First-principles data

- Mg3 Y2 in P4/mmm: PET-MAD-S 1.6 (machine-learned potential) second-order elastic constant C44 37.14 GPa, Poisson's ratio νH in the Hill approximation 0.272, longitudinal wave speed cL in a polycrystal 4.683 km s⁻¹, transverse sound velocity vt of the polycrystalline aggregate 2.620 km s⁻¹, Debye temperature ΘD from the average sound velocity 290.0 K